{"formula": "Sr6Ni2O9", "sg": "I4/m", "xc": "DFT (r2SCAN)", "net magnetic moment μ [μB per atom]": 0.00}